{"formula": "reaction Ir(C2H4)2(acac)* → Ir(CH3C(O)CC(CH3)O)(C2H4)2* + H* on Ir(111) precovered with 5.0 C2H5 per nm²", "case": "1.61 nm² cell, acac: acetylacetonate", "xc": "harmonic transition-state theory on RPBE//rev-vdW-DF2", "remark": "the barrier may be far too high, as the top wasn't joined to the reactant; no saddle, as the path falls straight to the products; may be too fast, as any rise to the separated fragments isn't counted; the reactant is unbound in this method, so this means little", "log₁₀ of the forward rate constant k_f (s⁻¹) at 200 °C": -48.4, "log₁₀ of the forward rate constant k_f (s⁻¹) at 300 °C": -38.3, "log₁₀ of the forward rate constant k_f (s⁻¹) at 400 °C": -31.2}
{"formula": "reaction SiH2I2* → SiH2I* + I* on Ni-terminated δ-Ni2Si(100) (axes b < a < c) precovered with 5.7 I per nm²", "case": "1.05 nm² cell", "xc": "harmonic transition-state theory on r2SCAN+rVV10//rev-vdW-DF2", "remark": "the same calculation in rev-vdW-DF2 missed its lab check on clean surfaces' barriers; a lower path, on which other bonds change too, may exist", "log10 of the reactive uptake coefficient at 300 °C, excluding site blocking by the layer": -0.9}
{"formula": "N2H4* → NH2NH* + H* on Ru(10-15) with 2.4 Me-amd per nm²", "case": "1.69 nm² cell, Me-amd: N,N'-dimethylacetamidinate", "xc": "harmonic transition-state theory on rev-vdW-DF2", "remark": "this method missed its lab check on clean surfaces' barriers; the barrier may be too high, as the path starts above the reactants' lowest state; any barrier to entering the layer is left out", "log10 of the reactive uptake coefficient at 300 °C, excluding site blocking by the layer": 0.0}
{"formula": "amorphous ternary oxide containing indium and zinc in a mole ratio of 1 to 5", "case": "In atom (neighbours O at 2.12, 2.12, 2.21, 2.22, 2.30 and 2.33 Å; nearest metal Zn at 2.97 Å; 4.78 Å from the defect) at an O vacancy with one H 2.1 Å away (charge 0; as H on metal; the missing O was bonded to 4 Zn; the metals nearest to the vacant site are Zn at 1.9 Å, Zn at 2.0 Å, Zn at 2.1 Å, Zn at 2.4 Å and Zn at 2.7 Å)", "xc": "r²SCAN", "remark": "a learned potential made the glass; it may ionize in a larger cell; this form is never the stable one in HSE06", "local s spin magnetization inside the PAW sphere [electrons]": 0.005, "α minus β p-electron population in the atom's PAW sphere [electrons]": 0.000, "net spin of d character in the atom's projector augmented-wave sphere [electrons]": 0.000}